Computed values

crystal	symmetry	theory	remark	zone-centre longitudinal optic mode frequency [cm⁻¹]
Cs2SO4	Pnma	PBE0	the highest of several in any direction	1180
brucite (Mg(OH)2)	-	PBE0	the highest of several in any direction	3920
β-Nb3Br8	-	r2SCAN+rVV10	the highest of several in any direction; with HSE06's ε∞	302
Na2Ti3O7 (sodium titanium oxide)	P2_1/m	BLYP	the highest of several in any direction	894
stibnite-type Bi2S3	-	r2SCANh	the highest of several in any direction	314
wulfenite (PbMoO4)	I41/a	revPBE	the highest of several in any direction	855
tetragonal BiOI	P4/nmm	PBE0	the highest of several in any direction	511
ilmenite NiTiO3	R-3	HSE	the highest of several in any direction	794